Calculated properties

According to harmonic transition-state theory on r²SCAN+rVV10//rev-vdW-DF2, the reaction Ru(CH2CHCHCH2)(PhEt)* → Ru(cyclo[C(CHCH3)CHCHCHCHCH])(CH2CHCHCH2)* + H* on Ru(0001) precovered with 7.5 CO per nm² (1.59 nm² cell, PhEt: ethylbenzene) (remark: the same calculation in rev-vdW-DF2 missed its lab check on clean surfaces' barriers; may be too fast, as any rise to the separated fragments isn't counted) has a log10 of the unblocked reaction probability per gas-surface encounter at 300 °C (no blocking by the layer) of 0.0.

According to harmonic transition-state theory on RPBE//rev-vdW-DF2, CH3CH2I* dissociation to CH3CHI* + H* on CH2CHCH2/Mo(110) with 2.7 CH2CHCH2 species/nm² (slab cell with a surface area of 1.12 nm²) (remark: the barrier may be too high, as the path starts above the reactants' lowest state; any barrier to entering the layer is left out; may be too fast, as any rise to the separated fragments isn't counted; a reactant or product has no intact minimum; further bonds break past the saddle) has a log10 of the unblocked reaction probability per gas-surface encounter at 300 °C (no blocking by the layer) of -12.6.

At the harmonic transition-state theory on RPBE//rev-vdW-DF2 level, CH3CH2OH* dissociation to CH2CH2OH* + H* on PF3/Ir(111) with 2.9 PF3 species/nm² (slab cell with a surface area of 1.03 nm²) (remark: any barrier to entering the layer is left out) shows a log10 of the unblocked reaction probability per gas-surface encounter at 300 °C (no blocking by the layer) of -13.6.

At the harmonic transition-state theory on rev-vdW-DF2 level, the reaction chd* → cyclo[CH2CHCHCHCHCH]* + H* on Rh(111) precovered with 1.9 (Cp) per nm² (1.57 nm² cell, chd: 1,3-cyclohexadiene) (remark: this method missed its lab check on clean surfaces' barriers; any barrier to entering the layer is left out; may be too fast, as any rise to the separated fragments isn't counted) shows a log10 of the unblocked reaction probability per gas-surface encounter at 300 °C (no blocking by the layer) of 0.0.